Within DFT-HSE06, a vacancy of Si in α-quartz SiO2 (P3221) (charge -3, spin 1/2, about C1 symmetry) (remark: HSE06, which gave the structure, may spread the hole too far) is found to have a combined contribution of all oxygen atoms to the net spin magnetisation of 0.99 electrons and a combined contribution of all silicon atoms to the net spin magnetisation of 0.01 electrons.